the aqueous cleavage of the Si-Si bond of SiH2F-SiH3 (a cluster model of silicon) by HF with H3O⁺, 3 further explicit waters, etchant at 1 mol/L, its parts already together, associative path; DLPNO-CCSD(T)/CBS//B3LYP-D4 plus ωB97M-V/SMD solvation (remark: this method missed its lab check); Gibbs energy of the reactant complex relative to the separated reactants (25 °C) 34.3 kJ/mol; Gibbs energy of the intermediate relative to the separated reactants (adduct, 25 °C) 54.4 kJ/mol; Gibbs energy of the second transition state relative to the separated reactants (Si-Si breaks and H transfer, 25 °C) 125.4 kJ/mol; Gibbs energy of the product complex relative to the separated reactants (25 °C) -96.9 kJ/mol
HfZrO₄ (Pc), H interstitial adjacent to a La dopant on a Zr site, polar orthorhombic phase, Hf and Zr in alternate (001) planes, charge -1, spin 1/2, about C1 symmetry, nucleus: Zr with 7 O at 2.12 to 2.38 Å and 1 H at 2.43 Å, with the most spin; r²SCAN on HSE06 geometries (remark: hardly checked against measurements for such a metal; this charge is never the stable one; much of the isotropic part may be the PAW potential's error; the isotropic part is numerically unsure by about 3 MHz; the orbital term is left out, and may be large; the isotropic part lacks core polarization; in a test radical the isotropic part was over 25% off the all-electron value); isotropic ⁹¹Zr hyperfine coupling a 68.2 MHz
Si vacancy with added H near the interface of SiO₂ on the polar faces of 4H-SiC, 0.7 Å inside 4H-SiC from interface 1, SiO₂/4H-SiC on the (0001) Si face; DFT-r2SCAN (remark: one site in one model; the defect moves or rebonds away from this site; includes a wider rearrangement of the stack; the passivant doesn't stay bonded at the defect; its depth differs with its charge; not checked against measurements); binding energy (positive if bound) relative to interstitial H 7.0 Å into the 4H-SiC (Fermi level at the VBM of 4H-SiC) 1.19 eV
reaction Ru(Me-amd)2(CO)2(g) + Al(CH3)3(g) → RuAl(s) + 7/2 C2H4(g) + 4 HCN(g) + 2 CO(g) + 9/2 H2(g), Me-amd: N,N'-dimethylacetamidinate; r²SCAN+rVV10//rev-vdW-DF2 (remark: this method missed its lab check, putting depositions too far uphill); electronic reaction energy 11.14 eV; reaction free energy with each gas at 1 bar (200 °C) 1.87 eV; reaction free energy with each gas at 1 bar (300 °C) 0.25 eV; reaction free energy with each gas at 1 bar (400 °C) -1.38 eV